Compound & Symmetry & Case & Method & Remark & Result \\
\hline
pristine C54 TiSi2(001) & - & O atom (in C3CoO3; bonded to C) of reacted Co(CO)3(NO) (split into C3CoO3 (on Si and Ti), N (on Si and Ti) and O (on Si and Ti)), 0.64 nm⁻² coverage & r2SCAN on r2SCAN+rVV10 geometries & the thin slab distorts; the surface is metastable, as it has a lower form; other products may be lower & Bader charge on O in the ground state -1.16 e; Bader charge on core-ionised O, counting the hole's positive charge -0.75 e; Bader electrons gained by the adsorbate upon core-hole creation (overestimates the charge transfer) 0.84 \\
monoclinic hafnium oxide & - & scandium atom occupying a hafnium lattice site neighboring an yttrium atom occupying a hafnium lattice site, net charge 0 e & r2SCAN meta-GGA & - & Bader charge on a single O atom at 1.4 Å from the defect centre -1.37 e; Bader charge on a single O atom at 1.5 Å from the defect centre -1.36 e; Bader charge on a single O atom at 2.3 Å from the defect centre -0.71 e; Bader charge on a single O atom at 2.8 Å from the defect centre -0.74 e; Bader charge on a single O atom at 2.9 Å from the defect centre -1.36 e; O Bader charge averaged over 3 atoms located 3.0 Å from the center of the defect -1.34 e \\
zircon-type hafnium silicate & - & titanium atom occupying a hafnium lattice site neighboring a missing oxygen atom, net charge 0 e & r2SCAN meta-GGA & the vacancy's electrons may be shared out unevenly & O Bader charge averaged over 2 atoms located 3.3 Å from the center of the defect -1.47 e; Bader charge on a single O atom at 3.4 Å from the defect centre -1.48 e; Bader charge on a single Si atom at 3.5 Å from the defect centre 3.18 e; O Bader charge averaged over 2 atoms located 3.8 Å from the center of the defect -1.49 e; Bader charge on a single Si atom at 4.0 Å from the defect centre 3.18 e; Bader charge on a single O atom at 4.8 Å from the defect centre -1.47 e \\
sinoite (disilicon dinitride oxide) & - & carbon atom occupying a nitrogen lattice site neighboring a missing nitrogen atom, net charge +2 e & r2SCAN meta-GGA & - & Bader charge on a single O atom at 2.9 Å from the defect centre -1.62 e; Bader charge on a single O atom at 3.3 Å from the defect centre -1.64 e; N Bader charge averaged over 2 atoms located 3.6 Å from the center of the defect -2.29 e; Bader charge on a single Si atom at 3.9 Å from the defect centre 3.07 e; Bader charge on a single O atom at 4.0 Å from the defect centre -1.62 e; Bader charge on a single N atom at 4.1 Å from the defect centre -2.30 e \\
clean amorphous Al2O3 & - & surface O atom (bonded to 2 Al, and to Si of the adsorbate; 0.1 Å above the adsorbate-free surface's top heavy atom) beside reacted SiH2Cl2 (split into ClH2Si (on O) and Cl (on Al)), 0.90 nm⁻² coverage & r2SCAN on r2SCAN+rVV10 geometries & one small patch, and a learned potential made the glass; other products may be lower & Bader charge on O in the ground state -1.66 e; Bader charge on core-ionised O, counting the hole's positive charge -0.95 e \\
monoclinic ZrO2 & P21/c & Mg on Zr's site next to a vacancy of O, charge -2, on the O site with 4 Zr at 2.15 to 2.27 Å & r2SCAN meta-GGA & the vacancy's electrons may be shared out unevenly & Bader charge on a single O atom at 2.1 Å from the defect centre -1.40 e; Bader charge on a single O atom at 2.2 Å from the defect centre -1.40 e; Bader charge on a single O atom at 2.3 Å from the defect centre -1.33 e; Bader charge on a single O atom at 2.4 Å from the defect centre -1.32 e; Zr QTAIM charge (single atom, 2.7 Å from the defect centre, lower-valued of 2 site types there) 2.11 e; Bader charge of one Zr atom 2.7 Å from the defect center (higher value of the 2 types at that distance) 2.35 e \\
hydroxylated α-cristobalite SiO2(101) (single silanols, 4.9 OH/nm²) & - & O atom (in C7H9MgO3; bonded to 2 O) of the adsorbed product of the step O-Mg(EtCp)* + O3 → O-Mg(EtCpO3)* (earlier: Mg(EtCp)2 binds at O-H and loses EtCp as EtCpH), 0.61 nm⁻² coverage & r2SCAN on r2SCAN+rVV10 geometries & the product may have lower forms; less sure, as electrons probably drifted into a level that the hole pulls down & Bader charge on core-ionised O, counting the hole's positive charge 0.01 e; Bader electrons gained by the adsorbate upon core-hole creation (overestimates the charge transfer) 0.08 \\
ordered Hf0.5Zr0.5O2 & #7 & yttrium atom occupying a hafnium lattice site neighboring an yttrium atom occupying a zirconium lattice site, defect with net charge 0 in the polar orthorhombic polymorph, (001) planes occupied alternately by hafnium and zirconium & r2SCAN meta-GGA & - & Bader charge on a single O atom at 3.1 Å from the defect centre -1.34 e; O Bader charge averaged over 2 atoms located 3.5 Å from the center of the defect -1.33 e; Bader charge on a single O atom at 3.9 Å from the defect centre -1.33 e; Bader charge on a single O atom at 4.0 Å from the defect centre -1.36 e; O Bader charge averaged over 2 atoms located 4.1 Å from the center of the defect -1.33 e; Bader charge on a single O atom at 4.7 Å from the defect centre -0.75 e \\
(0001) face of ruthenium with 25% of its hcp hollows filled by oxygen in a 2×2 superstructure & - & surface O atom (bonded to 3 Ru, and to Si of the adsorbate; 0.1 Å above the adsorbate-free surface's top heavy atom) beside intact adsorbed SiBr4, 0.99 nm⁻² coverage & r2SCAN on r2SCAN+rVV10 geometries & at best metastable, as a reacted form is lower & Bader charge on O in the ground state -1.33 e; Bader charge on core-ionised O, counting the hole's positive charge -0.89 e \\
MIM structure with a monoclinic ZrO2(010) dielectric, TiN(001) electrodes and 5.5 × 10¹⁴ cm⁻² of excess O & - & O atom (bonded to 2 Zr at 1.98 to 2.39 Å and 1 Ti at 1.99 Å; 2.7 Å from the defect's centre; 2.1 Å into the monoclinic ZrO2(010) from the electrode's outer plane) at Cl on N's site (in the electrode's outer plane) in a stack & r2SCAN meta-GGA & one small model of the interface & Bader charge on O in the ground state -1.23 e; electron gain on the core-hole atom in bands within about 1 eV of the Fermi level 0.00 \\
hydroxylated hexagonal La2O3(0001) (10.0 OH/nm²) & - & surface O atom (bonded to H and 3 La, and to Mo of the adsorbate; donating an H bond to Cl; 0.1 Å below the adsorbate-free surface's top heavy atom) beside intact adsorbed MoO2Cl2, 0.83 nm⁻² coverage & r2SCAN on r2SCAN+rVV10 geometries & one of several forms of this termination; the surface is metastable, as it has a lower form; partly dissociated, with a bond stretched by over 18%; a bond of the surface opens; a little less sure, as it converged slowly & Bader charge on core-ionised O, counting the hole's positive charge -0.86 e \\
bare anatase-phase TiO2 (101) substrate & - & surface O atom (bonded to 3 Ti, and to Zr of the adsorbate; 0.8 Å below the adsorbate-free surface's top heavy atom) beside intact adsorbed ZrCl4, 0.86 nm⁻² coverage & r2SCAN on r2SCAN+rVV10 geometries & - & Bader charge on O in the ground state -1.22 e; Bader charge on core-ionised O, counting the hole's positive charge -0.79 e \\
GaAs(110) with one OH on each surface Ga atom and one H on each surface As atom & - & surface O atom (bonded to Ga, and to In of the adsorbate; level with the adsorbate-free surface's top heavy atom) beside the adsorbed product of the step O-H* + InMe3 → O-InMe2* + CH4, 0.74 nm⁻² coverage & r2SCAN on r2SCAN+rVV10 geometries & the surface is metastable, as it has a lower form; the product may have lower forms & Bader charge on O in the ground state -1.24 e; Bader charge on core-ionised O, counting the hole's positive charge -0.77 e \\
cubic Y2O3 & Ia-3 & Al on Y's site next to Zr on Y's site, charge -1, on the Y site with 6 O at 2.25 to 2.33 Å & r2SCAN meta-GGA & - & Bader charge on a single O atom at 1.1 Å from the defect centre -1.55 e; Bader charge on a single O atom at 2.0 Å from the defect centre -1.38 e; Bader charge on a single O atom at 2.4 Å from the defect centre -1.59 e; Bader charge on a single O atom at 2.8 Å from the defect centre -1.58 e; Bader charge on a single Y atom at 3.1 Å from the defect centre 2.11 e; Bader charge on a single O atom at 3.1 Å from the defect centre -1.42 e \\
an extra O atom in amorphous Ru50Zr50 & - & in one cell, at the highest saddle of the easiest endless path, with nearby atoms Zr 2.04, Zr 2.04, Ru 2.06 Å away & r2SCAN meta-GGA & a learned potential made the glass & O net atomic charge (Bader partitioning) -1.28 e; estimated partial volume per O atom 8.4 Å3; max. host atom displacement (Ru moves most) 0.36 angstrom \\
amorphous InGaZnO4 with 6.9 OH per nm² & - & O atom (in a molecule with no bond to the surface; bonded to H and O; donating an H bond to O; one of 2 alike) of intact adsorbed H2O2, coverage 0.86 per nm² & r2SCAN on r2SCAN+rVV10 geometries & one small patch, and a learned potential made the glass; the surface is metastable, as it has a lower form; less sure, as electrons probably drifted into a level that the hole pulls down & Bader charge on core-ionised O, counting the hole's positive charge -0.45 e; Bader electrons gained by the adsorbate upon core-hole creation (overestimates the charge transfer) 0.38 \\